First-principles data

crystal, symmetry, functional, remark, "off-stoichiometry residual resistivity coefficient per at.% Sc excess, for Sc atoms occupying Al sites at low defect concentration [μΩ-cm]"
intermetallic ScAl, No. 221, r2SCAN + defect scattering theory, not checked against measurements; may not be converged with the cell's size; it's magnetic in only some functionals, 16.6